cubic Mg₃InN (#221) was studied in r2SCAN meta-GGA, where its absorption cross section per unit volume of a small sphere in water from 400 to 700 nm equals 30 μm²/μm³ and its absorption cross section per unit volume of a small sphere in water from 700 to 1350 nm equals 5.3 μm²/μm³.
Within r2SCAN meta-GGA, tetragonal RbKIn₂Pb₂ (#99) is found to have an absorption cross section per unit volume of a small sphere in water from 400 to 700 nm of 14 μm²/μm³ and an absorption cross section per unit volume of a small sphere in water from 700 to 1350 nm of 6.4 μm²/μm³.